DFT results

## Ag4SF3 [P2/c, monoclinic]
r2SCAN results
closest Ag–F contact distance: 2.37 Å
closest Ag–S contact distance: 2.50 Å

## CuSnTeO6 [C2/c]
r2SCAN results
electron effective mass at 28° from [10−1]: 15 m_e
electron effective mass at 3° from [101]: 30 m_e
electron effective mass along b: 39 m_e

## TlBiBr4 [C2/c, monoclinic]
r2SCAN+rVV10 shifted to the HSE06 gap results
refractive index extrapolated to infinite wavelength: 2.19
ε∞: 4.78
real part of the complex refractive index at 589 nm: 2.31
double refraction at long wavelengths: 0.094
birefringence (λ = 589 nm): 0.118
Abbe number Vd: 12

## La2PtCu3Ga4 [P-4m2, tetragonal]
r2SCAN results
remark: metallic, and in good metals electrons carry most of the heat
Pugh's ratio B/G: 2.84
longitudinal wave speed cL: 4.16 km s⁻¹
transverse elastic wave velocity vt: 2.04 km s⁻¹
Debye sound velocity vD: 2.29 km s⁻¹
θ_Debye: 257 K
amorphous limit of the lattice thermal conductivity: 0.65 W/m-K

## CuPt-ordered In2SbAs [R3m, rhombohedral]
r2SCAN+rVV10 results
avg. Bader charge (In): 0.68 e
avg. Bader charge (Sb): -0.55 e
avg. Bader charge (As): -0.81 e

## Sr3Sb [Pnma]
r2SCAN+rVV10 results
magnetic moment on the antimony atom: 0.04 μB

## K3Mg2SbO6 [C2/m, monoclinic]
r2SCAN results
per-atom electron population of the occupied O(2p) states: 5.3
mean energy of the filled oxygen 2p states measured from the valence band edge: -1.40 eV

## BaYPdTe3 [Cmcm, orthorhombic]
r2SCAN+rVV10 results
electronic density of states at the Fermi level N(EF): 0.53 per eV per atom

## Ho3Ni6Ga2 [Im-3m]
r2SCAN results
reflectivity for light of wavelength 450 nm: 52 %
reflectivity for light of wavelength 550 nm: 66 %
reflectivity for light of wavelength 633 nm: 70 %
reflectivity for light of wavelength 650 nm: 70 %

## Li3AmAs2 [P-3m1, trigonal]
r2SCAN results
Am spin moment magnitude (with SOC): 5.95 μB

## La6AgIn3 [P2_1/m, monoclinic]
r2SCAN results
shortest La–La bond length: 3.13 Å
closest La–Ag contact distance: 3.23 Å
closest La–In contact distance: 3.28 Å

## SrLa2Fe6Si6 [I4/mmm, tetragonal]
r2SCAN results
atomic volume: 17.3 Å^3/atom